DFT results

When In_Pb (site 1 of 4) in monoclinic Pb7Se5Te2 in C2/m (1 in 21) is calculated with PET-MAD-S 1.6 (machine-learned potential), the substitution energy is 0.3 eV.

We ran DFT (r2SCAN) on Sn_Al (8-fold site) in monoclinic Al9Ag2Ca3 in C2/m (1 in 18) and found that its substitution energy is 0.1 eV.

When Co substituting for Ni in Sc3PdNi2 in P4/mmm (1 in 8) is calculated with DFT (PBEsol), the substitution energy is 0.3 eV.

When Mg_Zr (site 1 of 4) in trigonal Zr5Te6 in P-3m1 (1 in 15) is calculated with hybrid DFT (HSE06), the substitution energy is 1.9 eV.

We ran PET-MAD-S 1.6 (machine-learned potential) on Br_I in tetragonal copper tetraiodomercurate in P-42m (1 in 16) and found that its substitution energy is -0.2 eV.

We ran DFT (PBEsol) on Cd_Ga (site 2 of 4) in monoclinic Ga8Sr3 in C2/m (1 in 24) and found that its substitution energy is 0.6 eV.

When Sn_Al in monoclinic AlGa2AsSe3 in Cm (1 in 6) is calculated with DFT-LDA (remark: doubtful: it includes the strain energy of another functional's geometry), the substitution energy is 2.0 eV.

We ran MACE-MPA-0 (machine-learned potential) on Pd_Co (5-fold site) in orthorhombic Co2YGe2 in Cmme (1 in 12) and found that its substitution energy is -0.5 eV.

When F substituting for S (site 7 of 7) in W3ReS7Se in P3m1 (1 in 21) is calculated with HSE06+D3(BJ), the substitution energy is 0.7 eV.

When Ga_Sn in triclinic SnGe5SeTe5 in P1 (1 in 4) is calculated with hybrid DFT (HSE06) (remark: doubtful: it includes the strain energy of another functional's geometry), the substitution energy is 0.4 eV.

We ran WC on Bi_Sn in trigonal SnPb5S5Se in P3m1 (1 in 4) (remark: doubtful: it includes the strain energy of another functional's geometry) and found that its substitution energy is 0.4 eV.

We ran SevenNet-l3i5 (machine-learned potential) on Si_Al (next to 7 Al, 3 Ir and 1 V) in orthorhombic Al8Ir2V in Immm (1 in 32) and found that its substitution energy is 0.4 eV.

We ran MACE-MPA-0 (machine-learned potential) on Ag substituting for Ir in Ta2NbIr in P42/mmc (1 in 8) and found that its substitution energy is 2.8 eV.

We ran hybrid DFT (HSE06) on Pd_Ge in hexagonal GST147 in P-3m1 (1 in 4) (remark: doubtful: it includes the strain energy of another functional's geometry) and found that its substitution energy is -0.1 eV.

We ran DFT (PBEsol) on Zn_Ga in cubic Ga2Ru3La5 in I2_13 (1 in 8) and found that its substitution energy is 0.6 eV.

When Pb_Ge in hexagonal Co5Ge3 in P6_3/mcm (1 in 12) is calculated with optPBE-vdW (remark: doubtful: it includes the strain energy of another functional's geometry), the substitution energy is 2.2 eV.

When As_Si (next to 4 Ir and 1 Si) in orthorhombic RhIr3La2Si4 in C222 (1 in 12) is calculated with hybrid DFT (HSE06), the substitution energy is 0.6 eV.

We ran DFT (r2SCAN) on Nb_Ta (12-fold site) in tetragonal Ta3B2 in P4/mbm (1 in 24) and found that its substitution energy is 0.0 eV.

When Sc_Ge in rhombohedral GeBi2Te4 in R-3m (1 in 4) is calculated with vdW-DF3-opt2 (remark: doubtful: it includes the strain energy of another functional's geometry), the substitution energy is -2.1 eV.

We ran hybrid DFT (HSE06) on Ga_Pt (site 1 of 2) in D024 Pt3Ti (1 in 24) and found that its substitution energy is 0.7 eV.

When Co_Fe in monoclinic FeSb4 in C2 (1 in 6) is calculated with DFT (r2SCAN), the substitution energy is -0.4 eV.

We ran r2SCAN+SOC on Pb substituting for Mg (14-fold site) in Ba4Mg3Ag in P4/mmm (1 in 12) (remark: doubtful: it includes the strain energy of another functional's geometry) and found that its substitution energy is -1.6 eV.

When S_O in orthorhombic HHgOF in P2_12_12_1 (1 in 8) is calculated with r2SCAN+D3(BJ), the substitution energy is 1.1 eV.

We ran DFT (PBEsol) on Si substituting for Ge (site 2 of 2) in SrGe3 in I4/mmm (1 in 24) and found that its substitution energy is 0.2 eV.

When Se_Te in monoclinic TiSTe in P2/m (1 in 8) is calculated with r2SCAN+D3(BJ), the substitution energy is -0.7 eV.

When Ag_Cu in tetragonal Cu2MgGeTe4 in I-42m (1 in 10) is calculated with DFT (r2SCAN), the substitution energy is 0.1 eV.

When Zr substituting for Pt in Pt2Al3 in P-3m1 (1 in 18) is calculated with AM05 (remark: doubtful: it includes the strain energy of another functional's geometry), the substitution energy is 4.4 eV.

We ran DFT (PBEsol) on In_Cd (site 4 of 4) in orthorhombic ZnCd4S4Se in Imm2 (1 in 12) and found that its substitution energy is 0.9 eV.

We ran DFT-LDA on Ge_C in orthorhombic aluminium tetraoxycarbide in Cmc2_1 (1 in 6) (remark: doubtful: it includes the strain energy of another functional's geometry) and found that its substitution energy is 2.6 eV.

We ran DFT-LDA on Co_Si (site 3 of 3) in orthorhombic Si4GeSn3 in Pmm2 (1 in 16) (remark: doubtful: it includes the strain energy of another functional's geometry) and found that its substitution energy is 0.6 eV.

We ran hybrid DFT (HSE06) on Sb_Sn (site 1 of 2) in rhombohedral Si2GeSn in R3m (1 in 8) and found that its substitution energy is 0.7 eV.

When K_La (site 1 of 2) in monoclinic La6Sb5Se in C2/m (1 in 18) is calculated with BEEF-vdW (remark: doubtful: it includes the strain energy of another functional's geometry), the substitution energy is 2.0 eV.